{"formula": "cubic antiperovskite OSnSr3", "xc": "SevenNet-l3i5 (machine-learned potential)", "volume per atom [Å³ per atom]": 27.8}